First-principles data

Compound & System & Method & Remark & Polar displacement in the film's middle as a share of the bulk's (along the bulk's direction) [%] & Polar displacement of the cations relative to the anions in the film's middle (toward the positive face) [Å] \\
\hline
free-standing (111) slab of polar orthorhombic (Pca21) HfO₂ with 3 cation layers & [001] polar axis, 1×2 in-plane supercell, 1 extra O²⁻ on the positive surface and 1 missing from the negative surface per 90 Å² & r²SCAN+rVV10 & not checked against measurements & 92 & 0.156 \\